When HfTe5 [Cmcm] is calculated with r²SCAN+rVV10, the compression modulus is 25 GPa.
We ran r²SCAN+U on Cu2VO7As [Cc, #9] and found that its average volume per atom is 13.1 Å^3/atom.
When CaAs2O6 [P63/mcm, #193] is calculated with Boltzmann equation in r²SCAN, the off-diagonal share of the lattice thermal conductivity at 300 K from r2SCAN Boltzmann transport is 2.52 %, the κL,max/κL,min at 300 K (r2SCAN, BTE) is 2.86, the smallest principal value of the lattice thermal conductivity tensor at 300 K calculated with the r²SCAN functional is 8.35 W/m·K, the r2SCAN Boltzmann-equation mean phonon linewidth relative to frequency at 300 K is 0.83 % and the κl,avg (300 K, phonon BTE, r2SCAN) is 18.68 W/m·K.
We ran HSE06 on NaVO2(SeO4)·H2O [P21/c] and found that its net magnetization is 0.00 μB/atom.